amorphous InGaZnO4, O atom (bonded to 1 Ga and 2 Zn at 1.82 to 1.93 Å), defect-free, quenched sample 1 by HSE06 on r2SCAN geometries (remark: such values missed their lab check; a learned potential made the glass) => ¹⁷O quadrupolar coupling constant C_Q 5.10 MHz